- HfZrO4 (space group Pc), C on O's site next to Ta on Hf's site, polar orthorhombic phase, Hf and Zr in alternate (001) planes, charge 0, spin 1/2, on the O site with 2 Hf and 1 Zr at a mean 2.11 Å, about C1 symmetry, nucleus: O with 1 Hf at 2.05 Å, 1 Ta at 2.11 Å and 1 Zr at 2.19 Å, 2.69 Å from the atom with the most spin: HSE06 (remark: this charge is never the stable one) isotropic ¹⁷O hyperfine coupling a -10.3 MHz, axial ¹⁷O hyperfine coupling b (A∥ = a + 2b) -6.61 MHz, quadrupole coupling eQVzz/h of ¹⁷O 2.16 MHz, field-gradient asymmetry η 0.73, net spin on the atom (in its Voronoi cell) 0.040 electrons, net s spin on the atom (in its PAW sphere) 0.001 electrons
- C on Si's site near the interface of nitrided SiO2 on the polar faces of 4H-SiC, 1.1 Å into the 4H-SiC from interface 2, the C face, (000-1), of 4H-SiC against nitrided SiO2, at a site bonded to 2 C + 2 N: HSE06 (remark: one site in one model; one charge is only metastable; this method missed its lab check; includes rebonding) vertical level above valence band of 4H-SiC (charge -3 to -2) 2.97 eV, relaxation energy after the vertical transition (charge -3 to -2) 1.16 eV, mass-weighted displacement ΔQ between the charge states (-2/-3) 4.7 amu^½ Å
- rutile tin(IV) oxide, Al(Sn)-Al(Sn) pair, charge 0, spin 1, about C1 symmetry, nucleus: O with 1 Al at 2.11 Å and 2 Sn at 2.23 to 2.26 Å, 2.78 Å from the atom with the most spin: HSE06 net p spin on the atom (in its PAW sphere) 0.719 electrons
- Ti(CH3)Cl3(ads) → Ti(CH2)Cl3(ads) + H(ads) on Al-terminated Al3Ti(110), C2H5-precovered at 5.7 nm⁻², 1.4 nm² cell: r²SCAN+rVV10//rev-vdW-DF2 (remark: the same calculation in rev-vdW-DF2 missed its lab check on clean surfaces' barriers; the layer rearranges into a higher form than its reference, and a lower one may exist; a lower path may have been missed) energy of the transition state relative to the gas-phase reactant 1.56 eV